Computed values

| Formula | Symmetry | Functional | Result |
|---|---|---|---|
| LaYAs₂ | R-3m | r²SCAN+rVV10 | maximum ρλ over the transport axes 199 ×10⁻¹⁶ Ω m² |
| HfWGa | Pmmn | r²SCAN | formation energy -0.3 eV/atom |
| Sr₂CaUN₄ | P2/m | r²SCAN | U 6d electron count per atom (filled states) 2.1; centre of gravity of the occupied U 6d states with respect to the top of the valence band -2.50 eV; U 5f electron count per atom (filled states) 2.6; centre of gravity of the occupied U 5f states with respect to the top of the valence band -1.36 eV; N 2p electron count per atom (filled states) 4.3; centre of gravity of the occupied N 2p states with respect to the top of the valence band -1.67 eV |
| Hf₂NiB₂ | Cmmm | r²SCAN | minimum B–B interatomic distance 1.83 Å; closest Ni–B contact distance 2.37 Å; closest Hf–B contact distance 2.48 Å |
| Cs₂RbSr₂Br₇ | I4/mmm | r²SCAN+rVV10 | Cs 5p electron count per atom (filled states) 6.0; centre of gravity of the occupied Cs 5p states with respect to the top of the valence band -6.67 eV; Rb 4p electron count per atom (filled states) 6.0; centre of gravity of the occupied Rb 4p states with respect to the top of the valence band -9.66 eV; Br 4p electron count per atom (filled states) 5.8; centre of gravity of the occupied Br 4p states with respect to the top of the valence band -0.87 eV |
| SrRhGa₂ | R-3m | r²SCAN | maximum ρλ over the transport axes 81.6 ×10⁻¹⁶ Ω m² |
| Ba₂HgTeO₆ | C2/m | r²SCAN | formation energy -1.9 eV/atom |
| Y₄RhPd₂ | R-3m | r²SCAN | average net Bader charge per Y atom 1.55 e; average net Bader charge per Rh atom -1.89 e; average net Bader charge per Pd atom -2.16 e |
| BaNdAgS3 | Cmcm | r²SCAN+rVV10 | average net Bader charge per Ag atom 0.21 e; average net Bader charge per Ba atom 1.50 e; average net Bader charge per Nd atom 1.93 e; average net Bader charge per S atom -1.22 e |
| Cu₃NiSe₄ | P-43m | r²SCAN | average volume per atom 20 Å³/atom |
| CmNi2Pt3 | P6/mmm | r²SCAN | average interband ε₂ between 800 and 2500 nm 50 |
| NiTeSe₃ | C2/m | r²SCAN | CIE 1976 lightness 78; CIELAB a* 0.00; CIELAB b* 2; chroma C* 2 |